DFT results

Ba₂GeTe₄ (space group P2₁/m, no. 11) | r2SCAN (remark: doubtful) | conduction-band effective mass 0.64 m₀
MnZnGa₄O₈ (space group F-43m, no. 216) | HSE06 | conduction-band effective mass 0.27 m₀
ordered Ba₀.₅Sr₀.₅PdTe (space group Pc, no. 7) | r2SCAN | conduction-band effective mass 0.26 m₀
potassium trifluorostannate(II) (space group R-3, no. 148) | r2SCAN | conduction-band effective mass 1.14 m₀
W3Mo2S6Se4 (space group Cm) | r2SCAN+D3(BJ) (remark: doubtful) | conduction-band effective mass 0.64 m₀
gallium monochloride (space group C2/m, no. 12), 2D sheet, 2 layers | r2SCAN+D4 | conduction-band effective mass 0.10 m₀
RbKOsO₂F₄ (space group Cm, no. 8) | PBEsol | conduction-band effective mass 4.26 m₀
alpha-magnesium chloride (space group R-3m, no. 166), 2D sheet, 4 layers | LDA | conduction-band effective mass 0.35 m₀